When Al10N8AsP (space group C222) is calculated with PET-MAD-S 1.6 (machine-learned potential), the ΔEf is -1.26 eV atom⁻¹.